[r²SCAN] MoN [P63/mmc], -2.4% biaxial strain in the (0001) plane: strain normal to the (0001) plane = 1.378 %